Simulation summary

β-Si3N4 (P63/m), Al on Si's site next to a vacancy of N, charge -1, Cs symmetry
functional: RPBE at r2SCAN's lattice
mean separation of the defect's aluminum atom from 3 neighbouring nitrogen atoms: 1.884 Å